Simulation summary

Task: estimate the vdW-DF-C09 result for AgSnSb (space group P3m1) (-0.5% biaxial strain in the (0001) plane) (remark: doubtful: it relaxed to a cell whose proportions differ from the given one's by over 8%).
Answer: computed band gap 0.00 eV

Task: estimate the B1WC result for SrGaTaO5 (space group C2/c).
Answer: computed band gap 4.99 eV